{"compound": "Σ5 (310)[001] symmetric tilt coincidence-site-lattice boundary in CsCl-type RuAl with Zn occupying the Al site", "system": "one solute atom per 0.84 nm²", "method": "DFT (r2SCAN)", "remark": "not checked against measurements", "energy change on moving the solute from a substitutional site in bulk RuAl to the most stable segregation site [eV]": -0.69}